| crystal | space group | case | functional | calculated band gap [eV] |
|---|---|---|---|---|
| Ti2Hf3N5 | Immm, #71 | - | PW91 | 0.0 |
| Na3Cl2Br | P-6m2, #187 | (0001) biaxial strain, ε = +1.5% | GGA-PBEsol | 3.9 |